First-principles data

crystal & space group & case & expt. & theory & remark & result \\
\hline
KCrAs2O7 & C2 & - & - & SevenNet-0 (machine-learned potential) & without LO-TO splitting & highest-frequency Γ mode without LO–TO splitting 802 cm⁻¹ \\
HfZrCrN$_3$ & P3m1, No. 156 & - & - & AM05 & - & electronic DOS in a window of about ±0.4 eV centered on the Fermi energy 0.321 states/eV per atom; maximum site-projected spin moment 2.077 μB \\
YScAl$_2$O$_6$ & P2$_1$/c, No. 14 & - & - & SevenNet-0+D3(BJ) (machine-learned potential) & - & compression modulus 145 GPa \\
thenardite (Na$_2$SO$_4$) & Fddd, No. 70 & +3% biaxial strain in the (001) plane & - & DFT (PBEsol) & - & electron effective mass 0.53 m_0 \\
Ag$_{11}$CuSn$_4$ & Fmm2, No. 42 & - & - & r2SCAN meta-GGA & - & cell volume per atom 18.5 Å3/atom \\
zinc-blende BP & F$\bar{4}$3m, No. 216 & - & electron mass 0.67 m_e (zincblende, 300 K) & DFT-LDA & - & electron effective mass 0.31 m_0 \\
H$_2$HgSiO$_4$ & Pm, No. 6 & - & - & MACE-MPA-0 (machine-learned potential) & - & E$_f$ -1.44 eV atom⁻¹ \\
In$_6$P$_5$As & R3, No. 146 & - & - & DFT (PBE) & - & E$_f$ -0.23 eV atom⁻¹ \\